DFT results

- LiScSn2O6 in R3: SevenNet-0+D3(BJ) (machine-learned potential) G_Hill 65.40 GPa, Hill-averaged Young's modulus 168.9 GPa, c11 231.1 GPa, c12 102.9 GPa, c13 89.99 GPa, c33 194.6 GPa
- Ba4Pt2ZnCuSb4 in Imm2, -2% uniaxial strain along [001]: PBEsol lowest zone-center optical phonon frequency (negative if imaginary) 43.39 1/cm